Computed values

1. gaseous PtF4, 10 Pa in 100 Pa of N2: unimolecular rate theory on r2SCAN-D4//PBE0-D3(BJ) (remark: the same calculation in ωB97M-V missed its lab check on main-group rates; spin-orbit coupling is treated only roughly) log10(k$_{max}$ / s⁻¹) for total one-step unimolecular decomposition at 100 °C, with k$_{max}$ an upper bound -30.5, log10(k$_{max}$ / s⁻¹) for total one-step unimolecular decomposition at 200 °C, with k$_{max}$ an upper bound -21.0, log10(k$_{max}$ / s⁻¹) for total one-step unimolecular decomposition at 300 °C, with k$_{max}$ an upper bound -15.0, log10(k$_{max}$ / s⁻¹) for total one-step unimolecular decomposition at 400 °C, with k$_{max}$ an upper bound -10.8
2. amorphous Ga-Zn-O with Ga:Zn = 1:2, Zn atom (with a share of the trapped electrons; neighbours O at 2.07, 2.07 and 2.15 Å; nearest metal Ga at 2.39 Å; 3.21 Å from the defect) at an O vacancy holding one H (charge -1; as H on metal; the missing O was bonded to 2 Ga and 2 Zn; nearest metals Ga at 1.8 Å, Zn at 2.6 Å, Zn at 2.8 Å, Zn at 3.3 Å and Zn at 3.4 Å): HSE06 on r2SCAN geometries (remark: such values missed their lab check; a learned potential made the glass; metals trap two of the electrons, and in HSE06 such forms are almost never as stable as charge +1; includes a lasting rearrangement of the glass) ⁶⁷Zn quadrupole coupling C_Q (eQV_zz/h) -26.0 MHz, quadrupolar asymmetry parameter η$_Q$ 0.46
3. gas-phase abstraction WH2Cp2 + Cl → WHCp2 + HCl: ωB97M-V//ωB97X-D3(BJ) Eckart-barrier tunneling enhancement factor at the highest saddle point at 100 °C 1, Eckart-barrier tunneling enhancement factor at the highest saddle point at 200 °C 1, Eckart-barrier tunneling enhancement factor at the highest saddle point at 300 °C 1, Eckart-barrier tunneling enhancement factor at the highest saddle point at 400 °C 1
4. step in which adsorbed CH$_2$CH and adsorbed O react to give adsorbed CH$_2$C and adsorbed OH on W(110): optB88-vdW//rev-vdW-DF2 (remark: not checked against measurements) ΔE$_{rxn}$ (species adsorbed separately) 1.08 eV
5. alpha-trisilicon tetranitride in P31c, magnesium at an interstitial site ($\mathrm{Mg_{i}}$), μ$_i$ = μ$_i$(pure element) for every species: HSE06 (remark: a lower state may be missing; not checked against measurements) formation energy with the Fermi level at midgap 1.61 eV, favoured charge state with the Fermi energy at the middle of the band gap 2 e, formation energy (charge +2, Fermi level at VBM) -4.52 eV, formation energy (charge 0, Fermi level at VBM) 3.85 eV
6. Ni3Si in Pm-3m, F trapped at a vacancy of Si: RPBE on rescaled r2SCAN geometries (remark: not checked against measurements; it has a very soft mode at the vacancy, so its vibrations are rough) log₁₀ c$_v$ for 50% F trapping at 100 °C (c$_v$ in vacancies per host atom) -38.5, log₁₀ c$_v$ for 50% F trapping at 400 °C (c$_v$ in vacancies per host atom) -22.2, log₁₀ c$_v$ for 50% F trapping at 800 °C (c$_v$ in vacancies per host atom) -14.7
7. gaseous AlCl2(NMe2)⁻, doublet, anion of: dichloro(dimethylamido)aluminium: ωB97X-D3(BJ) distance from central Al to ligand Cl 2.212 Å, R_Al–N 1.833 Å, Cl–Al–Cl valence angle 109 degrees, angle between the Al–Cl and Al–N bonds 107 degrees
8. 4-atom Ta cluster on hydroxylated α-Al$_2$O$_3$(0001), with 15.3 bridging OH per nm², most stable configuration found, no reaction with the surface: PBEsol (remark: the same calculation in r2SCAN+rVV10 missed its lab check; rests on an intact structure that is metastable against reacting with the surface) −E$_{form}$ per atom of the adsorbed cluster, relative to isolated adatoms (positive = stable) 3.73 eV, single-atom removal energy, referenced to an isolated adatom on the surface 5.86 eV, formation energy per atom with respect to bulk metal 3.57 eV, average binding energy per atom of the supported cluster, free-atom reference (positive = bound) 5.36 eV, reaction energy for dissociation into adsorbed fragments of 2 and 2 atoms 6.36 eV
9. unimolecular gas-phase decomposition of Si(SH)$_3$ to Si(SH)$_2$ + SH: r2SCAN-D4//ωB97X-D3(BJ) (remark: not checked against measurements) bond dissociation energy D_0 2.13 eV
10. cubic PtAl$_2$ (platinum dialuminide) in Fm$\bar{3}$m, fluorite lattice, pulled along [111], free to deform laterally and in shear: r2SCAN (remark: this method missed its lab check; in r2SCAN an instability sets in before the peak) ideal tensile strength σ$_{ideal}$ at the first Cauchy stress maximum 18.6 GPa, ideal strength to Young's modulus ratio 0.138
11. CH3CH2CHC adsorbed on Al-terminated RuAl(100): r2SCAN+rVV10//rev-vdW-DF2 (remark: the same calculation in rev-vdW-DF2 missed its lab check) reaction energy of formation from gaseous CH$_4$ and gaseous H$_2$ 4.58 eV
12. ligand redistribution Al(CH$_3$)$_2$Cl(g) + Si$_2$H$_6$(g) → AlH(CH$_3$)Cl(g) + CH$_3$SiH$_2$SiH$_3$(g): PW6B95-D3(BJ)//ωB97X-D3(BJ) (remark: not checked against measurements) ΔH‡(298 K) relative to separated reactants on the singlet surface 83.5 kJ mol⁻¹
13. aqueous [Pt(NH3)(H2O)3]²⁺, square planar, singlet: ωB97M-V/SMD//B3LYP-D4 with 12 explicit outer waters combined IAO charge of all outer-sphere H2O molecules 0.58 e
14. anatase TiO$_2$(001) hydroxylated to 4.7 terminal OH groups/nm², surface O atom (bonded to Ti; accepting an H bond from N, accepting 2 H bonds from O; 0.2 Å below the adsorbate-free surface's top heavy atom) beside reacted NH3 (turned into NH4 (with H from the slab, with no bond to the surface)), surface coverage 0.78 nm⁻²: PBEsol ΔSCF on r2SCAN+rVV10 geometries (remark: the real surface's full reconstruction is left out; other products may be lower) O 1s XPS binding energy referred to the vacuum level of the surface before adsorption and calibrated to a single measured peak 535.45 eV, O 1s relative binding energy (substrate line set to zero) -0.24 eV
15. oxygen vacancy in amorphous In$_2$O$_3$, structure 2, 180 atoms per cell, E$_F$ = E$_C$, μ = ½E(O$_2$): r2SCAN (remark: a learned potential made the glass; not checked against measurements; corrected for the glass's own relaxation) E$_f$ + E$_m$ (lowest formation energy, long-range migration barrier), q = +2 2.06 eV
16. OH-terminated β-Ga$_2$O$_3$(010) (5.8 terminal and 5.8 bridging groups per nm²) after exchange of 11.6 OH groups per nm² for chlorine, reaction OH(surface) + 1/2 Cl2(g) → Cl(surface) + 1/2 O2(g) + 1/2 H2(g), 1.37 nm² surface cell: RPBE//r2SCAN+rVV10 (remark: not checked against measurements; a rebuilt layer, which a real surface needn't reach) mean energy change of the reaction on going from zero to this coverage 1.40 eV